Computed values

formula, space group, case, method, remark, defect formation energy [eV]
Sb4Te3Se3, P1, "neutral Se vacancy (site 3 of 3), 30-atom cell, from the pure elements", r²SCAN, doubtful: it includes the strain energy of another functional's geometry, 1.65
Ga4SbAs3, P-43m, "Vac_Ga×, 32-atom cell, from the pure elements", MACE-MPA-0 (machine-learned potential), -, 1.55
Sn3PbSe4, Pm-3m, "neutral Se-on-Pb antisite, 32-atom cell, from the pure elements", LDA, doubtful: it includes the strain energy of another functional's geometry, 2.28
GaS, -, "neutral Ga-on-S antisite in a sheet, 36-atom cell, S-rich", GGA-PBEsol, -, 5.00
WMoN2, P3m1, "Vac_W× (site 1 of 2), 32-atom cell, from the pure elements", r²SCAN, -, 0.31
Al5PAs4, R3m, "P_As× (site 3 of 4), 40-atom cell, from the pure elements", SCAN, doubtful: it includes the strain energy of another functional's geometry, -0.25
Nb2S3Se, P-6m2, "Vac_S× (site 1 of 3), 36-atom cell, from the pure elements", PET-OMat-S (machine-learned potential), doubtful: it includes the strain energy of another functional's geometry, 2.65
Hf3Nb2C5, C2/m, "Vac_C× (site 2 of 3), 30-atom cell, from the pure elements", GGA-PBEsol, doubtful: it relaxed to a cell whose proportions differ from the given one's by over 8%, 0.99
Zn4SeS3, P-43m, "neutral Se vacancy, 32-atom cell, from the pure elements", r²SCAN, -, 3.94
InGaS3, R3c, "Ga_In×, 40-atom cell, from the pure elements", r²SCAN, -, 0.36
YScO3, P-1, "Y_Sc×, 30-atom cell, from the pure elements", GGA-PBEsol, doubtful: it relaxed to a cell whose proportions differ from the given one's by over 8%, -0.04
AlSb, P3m1, "H_i×, under +2.25% of biaxial strain in the (0001) plane, 36-atom cell, Sb-rich", PET-OMat-S (machine-learned potential), -, 1.05
θ-TaN, P-6m2, "Vac_Ta×, 36-atom cell, N-rich", rev-vdW-DF2, doubtful: it includes the strain energy of another functional's geometry, 0.74
Si5C3Ge2, Cm, "Vac_Si× (site 2 of 3), 30-atom cell, from the pure elements", PET-OMat-S (machine-learned potential), -, 0.36
In2NP, P3m1, "neutral P-on-In antisite (next to 3 N and 1 P), 36-atom cell, from the pure elements", PET-OMAD-S (machine-learned potential), -, 1.09
GeC, Imm2, "Vac_C× (site 1 of 3), 30-atom cell, Ge-rich", r²SCAN, -, 0.82
SiSe2, Ibam, "Vac_Se×, 36-atom cell, Si-rich", LDA, doubtful: it includes the strain energy of another functional's geometry, 1.49
Mo4SSe5Te2, Pm, "S_Te× (site 1 of 2), 24-atom cell, from the pure elements", LDA, -, -1.61
ZnHgSeTe, R3m, "Te_Se×, 28-atom cell, from the pure elements", GGA-PBE, -, 0.13
stannite Cu2CdSnS4, I-42m, "Vac_Cu×, 32-atom cell, from the pure elements", GGA-PBEsol, -, 0.83
TaNbMoSi6, P2, "neutral Si vacancy (next to 1 Mo, 1 Nb, 9 Si and 3 Ta), 36-atom cell, from the pure elements", PET-OMAD-S (machine-learned potential), -, 1.95
Li5TaO5, C2/m, "Vac_Li× (site 1 of 3), 33-atom cell, from the pure elements", WC, doubtful: it includes the strain energy of another functional's geometry, 4.85
In2Al4NAs5, P3m1, "In_Al× (site 2 of 4), 36-atom cell, from the pure elements", GGA-PBEsol, -, 0.63
YAuO2, P63/mmc, "neutral O vacancy, under -1.5% of biaxial strain in the (0001) plane, 32-atom cell, from the pure elements", SevenNet-0 (machine-learned potential), -, 3.85
SbSBr, Pnma, "S_Br×, 24-atom cell, from the pure elements", LDA, doubtful: it includes the strain energy of another functional's geometry, 2.13
BiSbSe3, -, "Vac_Sb× in a sheet, 35-atom cell, from the pure elements", PET-MAD-S 1.6 (machine-learned potential), -, 1.79
Ba2SrTi3O9, P4mm, "neutral Ba vacancy (site 1 of 2), 30-atom cell, from the pure elements", GGA-PBEsol, -, 8.95
Ge3Si5, Amm2, "Vac_Si× (site 1 of 4), 32-atom cell, Ge-rich", GGA-PBEsol, doubtful, 2.83
YRh3C, Pm-3m, "neutral Y vacancy, 40-atom cell, from the pure elements", vdW-DF-cx, doubtful: it includes the strain energy of another functional's geometry, 5.03
Mg2CdZnTe4, Cm, "Vac_Te× (next to 3 Mg and 1 Zn), 32-atom cell, from the pure elements", AM05, doubtful: it includes the strain energy of another functional's geometry, 3.44
SbAs, R3m, "Vac_As×, 32-atom cell, As-rich", LDA, -, 1.47
Sn3Ge6Si, Cm, "neutral Sn vacancy (site 2 of 3), 30-atom cell, from the pure elements", vdW-DF-cx, doubtful: it includes the strain energy of another functional's geometry, 1.82